Computed values

* Y2Pt4InGa3 (P-4m2): r²SCAN calculated E_g (with SOC) 0.00 eV
* Ba2AgSb3 (Fmmm): HSE calculated E_g (with SOC) 0.00 eV
* MgHfZr2N4 (P2/m): r²SCAN calculated E_g (with SOC) 0.00 eV
* LaPd2SnSb (P4/nmm): r²SCAN calculated E_g (with SOC) 0.00 eV
* Ta2CSeS (P3m1): HSE calculated E_g (with SOC) 0.00 eV
* Y3MgAgAu2In2 (Amm2): r²SCAN calculated E_g (with SOC) 0.00 eV
* Mg4RhAu (C2/m): r²SCAN calculated E_g (with SOC) 0.00 eV
* Np3Se4 (I-43d): r²SCAN calculated E_g (with SOC) 0.00 eV
* Ti3AuO (Cmcm): r²SCAN calculated E_g (with SOC) 0.00 eV
* Y4SnGeC (Cmcm): HSE calculated E_g (with SOC) 0.00 eV
* Ca2CuAuAs2 (P-6m2): HSE calculated E_g (with SOC) 0.00 eV
* BaIr2In9 (P6/mmm): r²SCAN calculated E_g (with SOC) 0.00 eV
* PdBiSb (F-43m): HSE calculated E_g (with SOC) 0.00 eV
* Mg2IrSn (P63/mmc): r²SCAN calculated E_g (with SOC) 0.00 eV
* Y4Te2SeS (P2/m): HSE calculated E_g (with SOC) 0.00 eV
* Ba5In2Al3Sn (P-6m2): r²SCAN calculated E_g (with SOC) 0.00 eV
* Y4AuAl12 (Im-3m): r²SCAN calculated E_g (with SOC) 0.00 eV
* Ti6NbIr5 (Cmmm): r²SCAN calculated E_g (with SOC) 0.00 eV
* Hf4InAlC2 (P-6m2): r²SCAN calculated E_g (with SOC) 0.00 eV
* Cr5Te2Se6 (C2/m): r²SCAN calculated E_g (with SOC) 0.00 eV
* SrHgSn (P63mc): HSE calculated E_g (with SOC) 0.00 eV
* Ni2PdNpO8 (Cmmm): r2SCAN+U calculated E_g (with SOC) 0.00 eV
* Cs3CmF6 (P21/c): r²SCAN calculated E_g (with SOC) 3.40 eV
* TiTa2Nb2B6 (Cmmm): r²SCAN calculated E_g (with SOC) 0.00 eV
* LiYbNb2O6F (I-4m2): r²SCAN calculated E_g (with SOC) 0.00 eV
* SrPt5Ga3 (Cmcm): r²SCAN calculated E_g (with SOC) 0.00 eV
* RhPdSb (P4/nmm): HSE calculated E_g (with SOC) 0.00 eV
* BiV5O10 (C2/m): r2SCAN+U calculated E_g (with SOC) 0.19 eV
* La2Ir4Ga3Sb (P-4m2): r²SCAN calculated E_g (with SOC) 0.00 eV
* Li2PtH2 (Immm): HSE calculated E_g (with SOC) 0.00 eV
* Fr2TlAgI6 (Fm-3m): HSE calculated E_g (with SOC) 0.00 eV
* Ac4Al3VO12 (Im-3m): HSE calculated E_g (with SOC) 3.05 eV